Simulation summary

PBEsol predicts that Pt6Ni3Ti7N3 (100) (#221) (spin polarisation off) has a surface energy of 2.11 J/m^2.

r²SCAN predicts that SnCr2O6 (#136) has an incompressibility of 237 GPa.

r2SCAN+rVV10 gives IrCuTe4 (#10) an average volume per atom of 24.4 A^3/atom.

r²SCAN gives a neutral In vacancy in Sc2In2N (R-3m) a ΔM_tot per vacancy of 0.50 μB.

r2SCAN+rVV10 gives Ta6C2NCl6 (C2/m) an average volume per atom of 15.5 A^3/atom.

HSE06 gives Sb4Si3O12 (#220) a calculated electronic band gap of 5.36 eV.

r2SCAN+rVV10 predicts that zircon-type HoAsO4 has an electron effective mass for density of states calculations of 0.45 m0, a DOS effective mass md* for holes of 5.61 m0, a smallest vertical gap to the next band up among states near the conduction band edge of 1.98 eV, a m*e along the lightest axis of 0.43 m0, a m*e along the heaviest axis of 0.48 m0 and an absolute CBM offset between spin channels of 0.00 eV.

r²SCAN gives PrFeSi (P4/nmm) (remark: 4f moments left out) a maximum local magnetic moment of 2.44 μB, a spontaneous magnetization of 0.00 T, an absolute DOS spin polarization at EF of 0.00 % and a ferromagnetic stabilization energy relative to the lowest competing magnetic order of -184 meV per magnetic atom.

r2SCANh gives Sc2ZnO4 spinel a net magnetic moment μ of 0.00 μB per atom.

r²SCAN gives ZrTmGe4 (#38) an incompressibility of 98 GPa.

r²SCAN predicts that rhombohedral ErOF (remark: 4f moments left out) has a net magnetic moment μ of 0.00 μB per atom.

r²SCAN predicts that PtK2Te2 (#71) has an incompressibility of 26 GPa.